Simulation summary

(010)-oriented Mn5SiO12 surface (space group P-1, no. 2) by r²SCAN+U -> E_surf 1.49 J/m^2
(0001)-oriented Ti2MoFe6 surface (space group R-3m, no. 166) by DFT-PBEsol -> E_surf 3.26 J/m^2
(100)-oriented As4Te4 surface (space group P21/c, no. 14) by r²SCAN+rVV10 -> E_surf 0.25 J/m^2
(100)-oriented NaAsSe2 surface (space group Pc, no. 7) by r²SCAN+rVV10 (remark: may be polar) -> E_surf 0.27 J/m^2
Cu3AsS4 (space group I-42m), (111) surface by r²SCAN+rVV10 -> E_surf 0.54 J/m^2
(001)-oriented Mn4Ir2Zn2C surface (space group P4/mmm, no. 123) by DFT-r2SCAN -> E_surf 1.51 J/m^2
(11-21)-oriented Ti2Mn3Al surface (space group P63/mmc, no. 194) by DFT-r2SCAN -> E_surf 2.06 J/m^2
(110)-oriented Ba2Bi surface (space group I4/mmm, no. 139) by r²SCAN+rVV10 (remark: perhaps lowered by a distortion) -> E_surf 0.45 J/m^2
(110)-oriented NaCaBi surface (space group P4/nmm, no. 129) by DFT-r2SCAN -> E_surf 0.43 J/m^2
BaHg2(AsO4)2 (space group P-1), (101) surface by DFT-r2SCAN -> E_surf 0.32 J/m^2
(10-10)-oriented Nd3Tb3CrSbTe surface (space group P-6, no. 174) by DFT-PBEsol -> E_surf 0.91 J/m^2
(010)-oriented Fe3Co3Ga2 surface (space group Pmmm, no. 47) by DFT-r2SCAN -> E_surf 2.13 J/m^2
(110)-oriented HgInBiTe surface (space group Cmmm, no. 65) by r²SCAN+rVV10 -> E_surf 0.10 J/m^2
(116)-oriented B2S surface (space group I41/amd, no. 141) by DFT-r2SCAN -> E_surf 1.87 J/m^2
NiPt (space group Pmma), (101) surface by DFT-r2SCAN -> E_surf 1.99 J/m^2
(001)-oriented strontium disilicide surface (space group Pnma, no. 62) by DFT-r2SCAN -> E_surf 0.54 J/m^2
(110)-oriented Mn2NbAl surface (space group Fm-3m, no. 225) by DFT-r2SCAN -> E_surf 1.81 J/m^2
(100)-oriented Cs8CrO5(N3)3F surface (space group C2, no. 5), ISPIN = 1 by DFT-r2SCAN (remark: may be polar) -> E_surf 0.17 J/m^2
(3-1-21)-oriented sulphur surface (space group R-3, no. 148) by r²SCAN+rVV10 -> E_surf 0.18 J/m^2
Mn9CoGe4 (space group I222), (100) surface by DFT-r2SCAN -> E_surf 1.41 J/m^2
(111)-oriented CaMgAg2Bi2 surface (space group P21/m, no. 11) by r²SCAN+rVV10 -> E_surf 0.68 J/m^2
(211)-oriented Mn2CoGa surface (space group P42/mnm, no. 136) by DFT-r2SCAN -> E_surf 1.79 J/m^2
NaHg6InSi4O4F24 (space group C2), (112) surface by DFT-r2SCAN (remark: perhaps lowered by a distortion) -> E_surf 0.36 J/m^2
(011)-oriented AgSbTeO6 surface (space group Imma, no. 74) by DFT-r2SCAN -> E_surf 1.06 J/m^2
Hg3Cd4Te6I2 (space group Cm), (010) surface by r²SCAN+rVV10 -> E_surf 0.25 J/m^2
Co6RhPt (space group P4/mmm), (001) surface by DFT-r2SCAN -> E_surf 2.22 J/m^2
MnCoB (space group Pnma), (012) surface by DFT-r2SCAN -> E_surf 2.63 J/m^2
(102)-oriented Sm2MoMn3Ge4 surface (space group Pm, no. 6) by DFT-r2SCAN -> E_surf 0.97 J/m^2
FeWCl6 (space group Pmma), (001) surface by r²SCAN+U+rVV10 (remark: perhaps lowered by a distortion) -> E_surf 0.13 J/m^2
Zr3NbFe8 (space group P-4m2), (100) surface by r²SCAN+rVV10 -> E_surf 2.81 J/m^2
(01-18)-oriented BC3N surface (space group R3m, no. 160) by DFT-r2SCAN (remark: may be polar) -> E_surf 4.26 J/m^2
(100)-oriented SrAg2O2 surface (space group I41/amd, no. 141) by DFT-r2SCAN -> E_surf 0.62 J/m^2